When the (010) surface plane of Pb4O2SBr2 [#12] (d_slab = 4.1 Å) is calculated with DFT (LDA), the electron affinity is 3.06 eV.
When the (10-10) surface plane of Al3PAs2 [#186] (d_slab = 6.9 Å) is calculated with r2SCAN+D3(BJ), the electron affinity is 3.74 eV.
When the (110) surface plane of Ba-Pt compound Ba2Pt3 [#64] (d_slab = 4.9 Å) is calculated with DFT-r2SCAN, the electron affinity is 2.62 eV.
When an atomically thin sheet of rhodium gallium selenide (RhGaSe3) [#11] (2 ML) is calculated with HSE06+D3, the electron affinity is 4.42 eV.
We ran DFT-r2SCAN on the (100) surface plane of francium tin iodide (Fr2SnI4) [#139] (d_slab = 12.3 Å) and found that its electron affinity is 3.25 eV.
We ran r2SCAN+rVV10 on a sheet of ScBr3 and found that its electron affinity is 4.13 eV.
We ran DFT-r2SCAN on the (100) surface of Cs2CuAuCl2Br4 [I4/mmm] (7.5 Å film) and found that its electron affinity is 5.05 eV.
When the (010) surface plane of Zn3SeTe2 [#9] (d_slab = 12.6 Å) is calculated with DFT-HSE06, the electron affinity is 3.38 eV.
We ran DFT-HSE06 on the (010) surface plane of ordered Cd0.8Zn0.2S0.8Se0.2 [#44] (d_slab = 8.1 Å) and found that its electron affinity is 3.90 eV.
We ran DFT (LDA) on an atomically thin sheet of copper hafnium selenide (Cu2HfSe3) [#11] (2 ML) and found that its electron affinity is 4.70 eV.
When a sheet of Pb5S2I6 [C2/m] (3 layers) is calculated with DFT-r2SCAN, the electron affinity is 3.89 eV.
We ran DFT-r2SCAN on the (110) surface of Ag2O3 [Fdd2] (16.2 Å film) and found that its electron affinity is 6.14 eV.
When an atomically thin sheet of Bi2S2Se is calculated with rMS-RPBEl, the electron affinity is 5.09 eV.
We ran HLE16 on the (010) surface plane of Ga3Al3Sb2PAs3 [#8] (d_slab = 12.3 Å) and found that its electron affinity is 4.58 eV.
When the (100) surface plane of In2STe2 [#44] (d_slab = 8.7 Å) is calculated with rev-vdW-DF2, the electron affinity is 4.20 eV.
We ran BLYP on a (001) surface slab of silver monochloride (t ≈ 8 Å, outermost Ag atoms replaced with Na) and found that its electron affinity is 3.30 eV.
When the (010) surface plane of dicalcium manganate [#55] (d_slab = 9.2 Å) is calculated with r2SCAN+rVV10, the electron affinity is 2.85 eV.
When a (110) surface slab of strontium technetium oxide (SrTcO3) (~10 Å thick, indexed on the ordered crystal's axes, outermost O replaced by Se) is calculated with DFT (LDA), the electron affinity is 4.52 eV.
We ran DFT-r2SCAN on the (001) surface plane of potassium indium sulfide (KInS) [#63] (d_slab = 12.0 Å) and found that its electron affinity is 2.72 eV.
When the (010) surface plane of strontium chromium manganese fluoride (SrCrMn2F8) [#65] (d_slab = 11.1 Å) is calculated with DFT-PBEsol (remark: not the ground state), the electron affinity is 3.15 eV.
When the (101) surface plane of ordered Li2S0.5Se0.5 [#123] (d_slab = 16.7 Å) is calculated with DFT-PBEsol, the electron affinity is 1.48 eV.
When an atomically thin sheet of Sn2TeS6 [#162] (1-layer-thick film) is calculated with DFT (LDA), the electron affinity is 5.10 eV.
We ran HISS on the (110) surface of K2NaRhF6 [Fm-3m] (5.9 Å film) and found that its electron affinity is 1.85 eV.
We ran HISS on the (010) surface of SnGeTe2 [Cm] (4.3 Å film) and found that its electron affinity is 3.83 eV.
When the (11-20) surface plane of CdAlAsSe [#160] (d_slab = 8.2 Å) is calculated with PBEsol+D3(BJ), the electron affinity is 4.01 eV.
When the (100) surface plane of barium tin niobium oxide (BaSnNb2O8) [#12] (d_slab = 9.0 Å) is calculated with r2SCAN+rVV10, the electron affinity is 4.30 eV.
We ran DFT-PBEsol on the (100) surface plane of strontium aluminum telluride (SrAl2Te4) [#97] (d_slab = 12.3 Å) and found that its electron affinity is 3.74 eV.
When the (100) surface of SrSnS2 [P21/m] (8.4 Å film) is calculated with HISS, the electron affinity is 2.84 eV.
When the (001) surface plane of bismuth aluminum oxide (BiAlO3) [#54] (d_slab = 14.7 Å) is calculated with WC, the electron affinity is 3.60 eV.
We ran HISS on the (010) surface plane of ordered Sn0.5Ge0.5Se0.5Te0.5 [#160] (d_slab = 8.3 Å) and found that its electron affinity is 3.94 eV.
We ran HSEsol on V substituting for Mo in a sheet of MgTeMoO6 (1 in 4) (remark: doubtful) and found that its electron affinity is 7.78 eV.
We ran OFR2 on an atomically thin sheet of MoSeTe [#58] (3 ML) and found that its electron affinity is 3.86 eV.